Calculated properties

Task: estimate the transition-state theory on HSE06-D3(BJ)//r2SCAN+rVV10 result for the reaction O-H* + LaCp3 → O-La(C5H5)2* + CpH (LaCp3 = tris(cyclopentadienyl)lanthanum) on a-HfO2 with an OH site density of 6.7 sites/nm² (supercell area 1.19 nm², p_gas = 10 Pa) (remark: r2SCAN+rVV10 missed its lab check on sticking probabilities; one patch of a glass that a learned potential made).
Answer: Arrhenius activation energy of the reaction from the adsorbed state (250 °C) 0.38 eV, log10 of the rate constant of the reaction from the adsorbed state in s⁻¹ (250 °C) 8.9, log10 of the reverse rate constant in s⁻¹ (250 °C) 6.0 and log10 of the reaction probability per collision (250 °C) 0.0

Q: What does transition-state theory on optB88-vdW//r2SCAN+rVV10 give for the reaction NiCp2 → C10H9Ni* + H* (by C-H scission; NiCp2 = bis(cyclopentadienyl)nickel) at a full inhibitor layer of (dimethylamino)trimethylsilane (bound by SiMe3(NMe2) → SiC5H14N* + ½ H2; 1.9 per nm²), less one molecule per cell, on clean (0001) facet of Ru (supercell area 1.57 nm², p_gas = 10 Pa) (remark: not checked against measurements; a higher saddle may lie on the way; with estimated vibrations)?
A: The Arrhenius activation energy of the reaction from the adsorbed state (250 °C) is 1.08 eV, the log10 of the rate constant of the reaction from the adsorbed state in s⁻¹ (250 °C) is 2.7, the log10 of the reverse rate constant in s⁻¹ (250 °C) is -0.2 and the log10 of the reaction probability per collision (250 °C) is 0.0.

Q: What does transition-state theory on ωB97M-V//r2SCAN+rVV10 give for the reaction [C8H17O3P]H* + HfCl4 → [C8H17O3P]HfCl3* + HCl at a full inhibitor layer of octylphosphonic acid (bound by OctPO3H2 + OH* → PC8H18O3* + H2O; 4.1 per nm²) on a-SiO2 with an OH site density of 4.1 sites/nm² (supercell area 1.45 nm², p_gas = 10 Pa) (remark: not checked against measurements; a higher saddle may lie on the way; from a constrained structure, not a true saddle; one patch of a glass that a learned potential made; the slab has a lower form; the top may be a constrained point on the way into the layer; with estimated vibrations)?
A: The Arrhenius activation energy of the reaction from the adsorbed state (250 °C) is 0.42 eV, the log10 of the rate constant of the reaction from the adsorbed state in s⁻¹ (250 °C) is 8.0 and the log10 of the reaction probability per collision (250 °C) is -4.3.

Task: estimate the transition-state theory on rev-vdW-DF2//r2SCAN+rVV10 result for the reaction MoCl5 → MoCl4* + Cl* at a full inhibitor layer of CF3C2H4SH (bound by CF3C2H4SH → C3H4SF3* + ½ H2; 6.1 per nm²) on clean (110) facet of W (supercell area 1.48 nm², p_gas = 10 Pa) (remark: not checked against measurements; an inhibitor lifts off the surface, over an unknown barrier; from a constrained structure, not a true saddle; includes a rearrangement of the surface; the inhibitors move aside, over an unknown barrier; the top may be a constrained point on the way into the layer; with estimated vibrations).
Answer: Arrhenius activation energy of the reaction from the adsorbed state (400 °C) 3.80 eV, log10 of the rate constant of the reaction from the adsorbed state in s⁻¹ (400 °C) -16.7 and log10 of the reaction probability per collision (400 °C) -32.5